First-principles data

formula & symmetry & system & functional & remark & result & experiment \\
\hline
GaHgITe & P3m1 & - & LDA & - & mean atomic volume 32 Å3/atom & - \\
Au3N & Pm-3m & - & LDA & - & E$_{f}$ 0.9 eV per atom & - \\
AlBP$_{2}$ & Pmn2$_{1}$ & +2.25% [100] uniaxial strain & PET-OMat-S (machine-learned potential) & - & directionally averaged lattice thermal conductivity κ$_{L}$ at room temperature 49.52 W/mK; direction-averaged lattice contribution to the thermal conductivity at room temperature with every element isotopically pure 50.08 W/mK & - \\
wurtzite BeO & P63mc & - & r²SCAN+D3(BJ) & - & low-frequency dielectric constant 7 & static permittivity = 6.5 (wurtzite, 293 K, at 1 MHz) \\
molybdenum trifluoride & R$\bar{3}$c & - & PBE0 & not the ground state & magnetization M 0.8 μB per atom & - \\
SrFeCoSi2 & I-4m2 & +2.25% biaxial strain in the (001) plane, other dimensions held & r²SCAN & without LO-TO splitting & highest optical phonon frequency at Γ 397 1/cm & - \\
GaI$_{4}$K$_{2}$Na & P2/m & - & r²SCAN & - & low-frequency dielectric constant 11 & - \\
BaLaP$_{2}$Pd$_{2}$ & P$\bar{3}$m1 & at p = 6 GPa & HSEsol+SOC & - & mean atomic volume 21 Å3/atom & - \\
AgAuMg$_{2}$ & Fm$\bar{3}$m & - & GGA-PBEsol & - & bulk modulus K 84 GPa & - \\
Mn$_{7}$Pd & Im$\bar{3}$m & - & PET-OMat-S (machine-learned potential) & - & mean atomic volume 13 Å3/atom & - \\
AgIrSn$_{4}$ & P4/mmm & - & PET-OMat-S (machine-learned potential) & - & frequency of the highest optical mode at Γ in the computed cell 154.1 1/cm & - \\
Nb$_{3}$Ta$_{4}$ & P6/mmm & - & HSE06 & - & calculated bandgap 0.0 eV & - \\